Simulation summary

DFT-PBEsol predicts that Y3Rh2Au3 (P-62m) has a density of states within about 0.4 eV of the Fermi level of 0.483 states/eV per atom.
DFT-r2SCAN gives a zirconium substitutional on barium (ZrBa) in Ba2CuO3 (Immm) (1 out of 10) a density of states within about 0.4 eV of the Fermi level of 0.186 states/eV per atom.